Simulation summary

compound & space group & system & method & surface energy [J/m²] \\
\hline
AlPt3Fe2(010) & Cmmm & film thickness 17.5 Å & EAM (force field) & 2.17 \\
BiNbZr2(110) & P4/mmm & film thickness 12.9 Å & MACE-MPA-0 (machine-learned potential) & 1.15 \\